Simulation summary

formula  system  theory  remark  TS energy shift, covered minus clean surface, gas-referenced [eV]
H2O* → OH* + H* on Ru(0001) precovered with 1.3 dmpd nm⁻²  1.59 nm² cell, dmpd: 2,4-dimethylpentadienyl  rev-vdW-DF2  this method missed its lab check on clean surfaces' barriers; the clean surface's cell may differ in width  -0.08
reaction Mo(CH2CHCH2)Cp(CO)2* → MoCp(CO)2* + CH2CHCH2* on Mo(321) precovered with 1.8 CH2CHCH2 per nm²  1.67 nm² cell  rev-vdW-DF2  this method missed its lab check on clean surfaces' barriers; the barrier may be far too high, as the path may not begin at the reactant's lowest pose; the layer rearranges into a higher form than its reference, and a lower one may exist; the search may have missed a lower arrangement of the layer; the clean surface was searched harder than the layer; the saddle is mainly another motion than the bond's breaking; the clean surface's value is doubtful; it binds differently on the clean surface  0.89
IrF6* + B* → IrF5* + BF* on Ir(211) (3.7 B/nm² precoverage)  1.09 nm² cell  optB88-vdW//rev-vdW-DF2  the same calculation in rev-vdW-DF2 missed its lab check on clean surfaces' barriers; the barrier may be too high, as the path starts above the reactants' lowest state; the clean surface's value is doubtful; it binds differently on the clean surface  -0.62
reaction Rh(acac)(CO)2* → Rh(CO)2* + acac* on Rh(211) precovered with 1.7 acac per nm²  1.78 nm² cell, acac: acetylacetonate  rev-vdW-DF2  this method missed its lab check on clean surfaces' barriers; it binds differently on the clean surface  1.21